crystal, space group, functional, θ_D from elastic constants [K]
orthorhombic Mg2O3Sr, Immm, PBEsol, 598.3